{"compound": "ZrRu₃N₄", "space_group": "Cmmm, #65", "system": "P = 3 GPa", "method": "GGA-PBEsol", "electronic DOS in a window of about ±0.2 eV centered on the Fermi energy [states/eV per atom]": 0.905}
{"compound": "TaRu₃", "space_group": "Pm3̄m, #221", "method": "optB88-vdW", "cell volume per atom [Å³/atom]": 14.9}
{"compound": "SrLaAgZn", "space_group": "Cm, #8", "method": "r2SCAN+SOC", "remark": "doubtful: it includes the strain energy of another functional's geometry", "total-energy difference E − E(ordered Amm2) [meV atom⁻¹]": -3.138}
{"compound": "NaLi₂MoO₄", "space_group": "I4̄2m, #121", "method": "r2SCAN meta-GGA", "a-axis length [Å]": 5.225, "c [Å]": 6.735, "volumetric mass density [g/cm3]": 3.555, "mean NN distance [Å]": 1.940}
{"compound": "SnHg3S4", "space_group": "P-43m", "system": "+1% biaxial strain in the (001) plane", "method": "PET-OMAD-S+D3(BJ) (machine-learned potential)", "cell volume per atom [Å³/atom]": 26.3}
{"compound": "Co3Ga", "space_group": "Pm-3m", "system": "+1% biaxial strain in the (001) plane", "method": "PBEsol+SOC", "electronic DOS in a window of about ±0.2 eV centered on the Fermi energy [states/eV per atom]": 1.601, "maximum atom-resolved spin moment [μ_B]": 1.400, "maximum on-site orbital magnetic moment (absolute value) [μ_B]": 0.106}
{"compound": "SrZnSSe", "space_group": "R3m, #160", "method": "r2SCAN meta-GGA", "formation energy [eV atom⁻¹]": -1.39}
{"compound": "Zn2In2GaGe", "space_group": "P-1", "system": "P-1 order with 67% unlike pairs", "method": "r2SCAN+SOC", "remark": "doubtful: it includes the strain energy of another functional's geometry", "total-energy difference E − E(ordered P1) [meV atom⁻¹]": 5.230}
{"compound": "SnH3Cl", "space_group": "Cmc21", "method": "TASK", "CBM effective mass [m0]": 0.64}
{"compound": "B3AlN3Sb", "space_group": "Pm", "method": "HSE06 hybrid DFT", "calculated VBM–CBM gap [eV]": 0.00}
{"compound": "Lu₃PBi₂", "space_group": "P3̄m1, #164", "system": "same cell size and shape as Y₃PBi₂", "method": "HSE06 hybrid DFT", "electronic DOS in a window of about ±0.2 eV centered on the Fermi energy [states/eV per atom]": 0.135}
{"compound": "MoMnAs", "space_group": "P4/nmm", "system": "+1.5% uniaxial strain along [100]", "method": "GGA-PBEsol", "cell volume per atom [Å³/atom]": 15.1}
{"compound": "HfFeCoIn", "space_group": "F-43m", "method": "PET-OMat-S (machine-learned potential)", "Hill shear modulus [GPa]": 89.54, "Young's modulus (Voigt–Reuss–Hill average) [GPa]": 224.8, "elastic stiffness constant C11 [GPa]": 263.6, "elastic stiffness constant C12 [GPa]": 97.51, "elastic stiffness constant C44 [GPa]": 94.14, "VRH Poisson's ratio": 0.255}
{"compound": "TaV₅C₄", "space_group": "P4/m, #83", "method": "v2-sregTM", "electronic DOS in a window of about ±0.2 eV centered on the Fermi energy [states/eV per atom]": 0.524}
{"compound": "ZnAs₂F₁₂", "space_group": "P1̄, #2", "system": "P = 4.5 GPa", "method": "r2SCAN+D3(BJ)", "remark": "doubtful", "hole effective mass (harmonic mean over directions) [m0]": 3.645}
{"compound": "MgBi₂O₆", "space_group": "P3̄1m, #162", "method": "WC", "remark": "doubtful: it includes the strain energy of another functional's geometry", "formation energy [eV atom⁻¹]": -1.12}